Computed values

1. pristine NiSi(010) in the Pnma setting with b as the smallest lattice parameter, surface Ni atom (bonded to 4 Si, and to Cl of the adsorbate; 0.1 Å above the adsorbate-free surface's top heavy atom; one of 2 alike) beside reacted MoCl5 (split into Cl4Mo (on Ni and Si) and Cl (on Si)), coverage 0.89 per nm²: r2SCAN ΔSCF on r2SCAN+rVV10 geometries (remark: its lab check passed, but had no case like this; the thin slab distorts; the surface is metastable, as it has a lower form; other products may be lower) Ni 2p3/2 binding energy shift relative to the substrate peak -0.94 eV, Ni 2p3/2 initial-state shift vs. the substrate line -0.96 eV, Ni 2p3/2 core-level shift from the substrate line (final-state part only) 0.02 eV